Ag5SnPbO6 (P312) by PBE -> density of states within about 0.4 eV of the Fermi level 0.126 states/eV per atom
ZrCo2 (Fd-3m), Hf_Zr defect, dopant: Hf, 25% by PBE -> density of states within about 0.4 eV of the Fermi level 1.247 states/eV per atom
SrAg4SbBi (R3m) by LDA -> density of states within about 0.4 eV of the Fermi level 0.174 states/eV per atom
Al13Os4 (C2/m), Sn substituting for Al (site 1 of 7), 3.85% Sn by PBE -> density of states within about 0.4 eV of the Fermi level 0.221 states/eV per atom
BaLaAuSi3 (Amm2) by PBE -> density of states within about 0.4 eV of the Fermi level 0.494 states/eV per atom
RuCo3Si4 (R3), Bi_Si defect (next to 5 Co, 2 Ru and 6 Si), dopant: Bi, 12.5% by PBE -> density of states within about 0.4 eV of the Fermi level 0.489 states/eV per atom, spin polarisation near the Fermi level -13.84 %, net spin moment of the cell 1.009 μB, largest spin moment on one atom 0.458 μB
HfZr2TiN4 (Pmm2), neutral Vac_Zr defect (site 2 of 2), 32-site supercell by PBEsol -> density of states within about 0.4 eV of the Fermi level 0.346 states/eV per atom
NbMo2 (P-3m1) by PBEsol -> density of states within about 0.4 eV of the Fermi level 0.552 states/eV per atom, shear modulus (Hill average) 104.5 GPa, Young's modulus (Hill average) 275.0 GPa, elastic constant C11 386.5 GPa, elastic constant C12 173.1 GPa, elastic constant C13 194.3 GPa
WMoN2 (P3m1), neutral Vac_N defect (site 3 of 4), 32-site supercell by r2SCAN -> density of states within about 0.4 eV of the Fermi level 0.385 states/eV per atom
CuPt-ordered In2AsSb, Ga_In defect (next to 3 As and 1 Sb), 1/14 substitution by PBEsol -> density of states within about 0.4 eV of the Fermi level 0.064 states/eV per atom
Ta2Hf2CN3 (P-6m2) by LDA -> density of states within about 0.4 eV of the Fermi level 0.299 states/eV per atom
AgAlTe2 (Pm) by PBEsol -> density of states within about 0.4 eV of the Fermi level 0.458 states/eV per atom
W, Mo_W defect, dopant: Mo, 6.25% by LDA -> density of states within about 0.4 eV of the Fermi level 0.498 states/eV per atom
BaIn2Al2 (Imm2) by PBEsol -> density of states within about 0.4 eV of the Fermi level 0.295 states/eV per atom
Si10C8SnGe (P1) by RPBE -> density of states within about 0.4 eV of the Fermi level 0.093 states/eV per atom
KLaFeTaO6 (P4mm), neutral Vac_O defect (site 4 of 4), 30-site supercell by AM05 (remark: not the ground state) -> density of states within about 0.4 eV of the Fermi level 0.275 states/eV per atom, spin polarisation near the Fermi level -59.44 %, net spin moment of the cell 10.79 μB, largest spin moment on one atom 3.534 μB
Y2BiO2 (I4/mmm), neutral Vac_Y defect, 25-site supercell by r2SCAN -> density of states within about 0.4 eV of the Fermi level 0.225 states/eV per atom
ScAgSn (P31m), neutral Sn vacancy (next to 6 Ag and 3 Sc), 27-atom cell by r²SCAN+D3(BJ)-ATM -> density of states within about 0.4 eV of the Fermi level 0.333 states/eV per atom
PdTa2S6, sheet by PBE (remark: doubtful) -> density of states within about 0.4 eV of the Fermi level 0.133 states/eV per atom
GaAlNP (Pmm2), biaxial ε∥ = -0.5% on (001) ≡ {001}_tet by LDA (remark: doubtful) -> density of states within about 0.4 eV of the Fermi level 0.052 states/eV per atom
LaHg (P4/mmm), Zn_Hg defect, (001)-oriented, in-plane biaxial strain of +3%, 1 of 16 sites doped by LDA -> density of states within about 0.4 eV of the Fermi level 1.061 states/eV per atom
B1 LuS, Zr_Lu defect, 1/16 substitution by r2SCAN -> density of states within about 0.4 eV of the Fermi level 0.390 states/eV per atom
IrPt3Si4 (Pm), Ga substituting for Pt (site 2 of 3), 8.33% Ga by PBE -> density of states within about 0.4 eV of the Fermi level 0.247 states/eV per atom
Nb3W2C2N3 (P3m1) by r²SCAN+rVV10 -> density of states within about 0.4 eV of the Fermi level 0.141 states/eV per atom